Compound & Symmetry & Case & Theory & Result \\
\hline
hexagonal Fe3GaZn2 & P6/mmm & with the lattice vectors of Fe3GaSn2 & r2SCAN meta-GGA & D(E) averaged from about 0.4 eV below to about 0.4 eV above E_F 0.816 states/eV per atom; maximum phonon frequency at Γ (simulation cell) 275.9 cm^-1; maximum site-projected spin moment 2.732 μ_B \\
tetragonal Ti3MoNi2 & P4/mmm & - & r2SCAN+rVV10 & D(E) averaged from about 0.4 eV below to about 0.4 eV above E_F 1.015 states/eV per atom \\
Ti2AsS2 & C2/m & - & HISS & D(E) averaged from about 0.4 eV below to about 0.4 eV above E_F 0.474 states/eV per atom \\
orthorhombic IrSi & Pnma & with the lattice vectors of NiSi & HSEsol & D(E) averaged from about 0.4 eV below to about 0.4 eV above E_F 0.393 states/eV per atom \\
Zr2Ti3MoC6 & P4/mmm & - & DFT (PBEsol) & D(E) averaged from about 0.4 eV below to about 0.4 eV above E_F 0.329 states/eV per atom; Voigt–Reuss–Hill shear modulus 182.4 GPa; E_Hill 444.4 GPa; elastic stiffness c11 488.3 GPa; elastic stiffness c12 180.7 GPa; elastic stiffness c13 116.2 GPa \\
monoclinic ordered Si0.25Ge0.75C & Pm & - & AM05 & D(E) averaged from about 0.4 eV below to about 0.4 eV above E_F 0.276 states/eV per atom \\
orthorhombic ordered In0.5Al0.5BSb2 & Pmm2 & - & BLYP & D(E) averaged from about 0.4 eV below to about 0.4 eV above E_F 0.095 states/eV per atom \\
Ca4SnP & P4/mmm & - & DFT (PBEsol) & D(E) averaged from about 0.4 eV below to about 0.4 eV above E_F 0.396 states/eV per atom; maximum phonon frequency at Γ (simulation cell) 218.2 cm^-1 \\
tetragonal Sc6In4AlGa & I4/mmm & - & HSE06 hybrid DFT & D(E) averaged from about 0.4 eV below to about 0.4 eV above E_F 0.601 states/eV per atom; maximum phonon frequency at Γ (simulation cell) 299.2 cm^-1 \\
Fe6Co2NiSi3 & Imm2 & - & SOGGA11 & D(E) averaged from about 0.4 eV below to about 0.4 eV above E_F 0.762 states/eV per atom; DOS spin polarization near E_F -19.49 %; maximum site-projected spin moment 2.626 μ_B \\
orthorhombic YCo2Ge2 & Fmmm & - & DFT-LDA & D(E) averaged from about 0.4 eV below to about 0.4 eV above E_F 0.703 states/eV per atom \\
orthorhombic ordered Zr0.5Ti1.5N & Imma & at 2 gigapascals & optB86b-vdW & D(E) averaged from about 0.4 eV below to about 0.4 eV above E_F 0.546 states/eV per atom \\
SiSe & P-1 & - & r2SCAN+D3(BJ) & D(E) averaged from about 0.4 eV below to about 0.4 eV above E_F 0.050 states/eV per atom \\
trigonal Pt3MoSe2Te6 & P3m1 & - & SCAN & D(E) averaged from about 0.4 eV below to about 0.4 eV above E_F 0.446 states/eV per atom \\
KTiF2Cl2 & P4/mmm & - & DFT-LDA & D(E) averaged from about 0.4 eV below to about 0.4 eV above E_F 0.402 states/eV per atom; DOS spin polarization near E_F 91.73 %; maximum site-projected spin moment 0.906 μ_B \\
tetragonal LaYP2 & P4/mmm & - & DFT-LDA & D(E) averaged from about 0.4 eV below to about 0.4 eV above E_F 0.171 states/eV per atom; ΔE_mix vs. Fm-3m LaP and Fm-3m YP 51.65 meV per atom \\
monoclinic ordered Y2Hf0.5Zr0.5Zn3 & C2/m & - & r2SCAN meta-GGA & D(E) averaged from about 0.4 eV below to about 0.4 eV above E_F 0.815 states/eV per atom; maximum phonon frequency at Γ (simulation cell) 188.0 cm^-1; ΔE_mix vs. P-3m1 Y2ZrZn3 and P-3m1 Y2HfZn3 -0.519 meV per atom \\
Nb2CN & Imm2 & - & r2SCAN meta-GGA & D(E) averaged from about 0.4 eV below to about 0.4 eV above E_F 0.486 states/eV per atom; maximum phonon frequency at Γ (simulation cell) 622.5 cm^-1; ΔE_mix vs. P-6m2 NbN and P-6m2 NbC -31.63 meV per atom \\
monoclinic Mg3Pd6Ag2Au & C2/m & +1.6% biaxial strain parallel to (001), zero out-of-plane strain & r2SCAN+rVV10 & D(E) averaged from about 0.4 eV below to about 0.4 eV above E_F 0.341 states/eV per atom \\
monoclinic Y2ZrC2N & C2/m & - & BEEF-vdW & D(E) averaged from about 0.4 eV below to about 0.4 eV above E_F 0.425 states/eV per atom; ΔE_mix vs. P-3m1 Y2ZrN3 and P-3m1 Y2ZrC3 -2.242 meV per atom \\
triclinic HfTa4Mo & P-1 & - & WC & D(E) averaged from about 0.4 eV below to about 0.4 eV above E_F 1.178 states/eV per atom \\
HfZr2Co3Ni3Ga3 & Imm2 & - & DFT (PBEsol) & D(E) averaged from about 0.4 eV below to about 0.4 eV above E_F 0.831 states/eV per atom; DOS spin polarization near E_F -2.85 %; maximum site-projected spin moment 0.232 μ_B; ΔE_mix vs. F-43m HfCoNiGa and F-43m ZrCoNiGa 0.122 meV per atom \\
tetragonal InScTi2Ag2 & I4mm & - & optB88-vdW & D(E) averaged from about 0.4 eV below to about 0.4 eV above E_F 1.139 states/eV per atom; DOS spin polarization near E_F 10.36 %; maximum site-projected spin moment 0.925 μ_B \\
monoclinic GePb3C3Sn & Cm & - & DFT-LDA & D(E) averaged from about 0.4 eV below to about 0.4 eV above E_F 0.048 states/eV per atom \\